[ωB97M-V/SMD//B3LYP-D4] intermediate in the aqueous cleavage of the Si-F bond of Si(SiH3)3-F (a cluster model of silicon after a halogen's etch) by acid hydrolysis with H3O⁺, 4 further explicit waters, etchant at 1 mol/L, associative path; at this point: adduct: Si-F Wiberg bond order (bond to the leaving group) = 0.46, intrinsic atomic orbital charge on the central Si = 0.48 e, intrinsic atomic orbital charge on the leaving F = -0.59 e, Si-O Wiberg bond order (new bond) = 0.17